Simulation summary

TaNbC (P3m1), +3% (112̄0) biaxial strain by PW91 (remark: doubtful: it includes the strain energy of another functional's geometry) -> energy difference ΔE with respect to the unstrained lattice 14.72 meV per atom
ordered Si₀.₅Ge₀.₁₂₅Sn₀.₃₇₅ (P2), uniaxial ε_[010] = +3%, ε_⊥ = 0 by GFN1-xTB (tight binding) -> energy difference ΔE with respect to the unstrained lattice 6.446 meV per atom, applied uniaxial stress (σ > 0 for tension) 2.662 GPa
TaW3Ag (Cm), +2% uniaxial strain along [001] by r2SCAN meta-GGA -> energy difference ΔE with respect to the unstrained lattice 6.563 meV per atom, applied uniaxial stress (σ > 0 for tension) 6.158 GPa
cubic gallium arsenide, biaxially strained by +3% in the (001) plane, cell otherwise fixed by r2SCAN meta-GGA -> energy difference ΔE with respect to the unstrained lattice 19.70 meV per atom, mean biaxial stress (tension positive) 4.290 GPa